Formula  Symmetry  Functional  Remark  Result
ZrMnB4  Pbam  r²SCAN  -  bulk modulus 228 GPa
Pt3Al  P4/mbm  r²SCAN  -  states at the Fermi level per eV per atom of its element (Pt 5d) 0.59; states at the Fermi level per eV per atom of its element (Al 3p) 0.083
Sc3Cu2Zn9  Immm  r²SCAN  -  resistivity times mean free path along worst axis 14.8 ×10⁻¹⁶ Ω m²
ZrTi2Ni4As4  Pm  r²SCAN  metallic, and in good metals electrons carry most of the heat  bulk over shear modulus 2.02; longitudinal sound speed 5.82 km/s; transverse sound speed 3.18 km/s; mean sound speed 3.54 km/s; Debye temperature 428 K; minimum lattice thermal conductivity 1.1 W/(m K)
TiRu7O16  Immm  r²SCAN  -  elastic constant (C11) 499 GPa; elastic constant (C12) 38.2 GPa; elastic constant (C13) 207 GPa; elastic constant (C22) 511 GPa; elastic constant (C23) 205 GPa; elastic constant (C33) 469 GPa
MgZn  Pnma  r²SCAN  -  states at the Fermi level per eV per atom of its element (Zn 3d) 0.004
ZrNb2Al4  I4/mmm  r²SCAN  -  states at the Fermi level per eV per atom of its element (Zr 4d) 0.45; states at the Fermi level per eV per atom of its element (Nb 4d) 0.32; states at the Fermi level per eV per atom of its element (Al 3p) 0.054
BaSr5As4  C2/m  HSE06  -  theoretical band gap 0.50 eV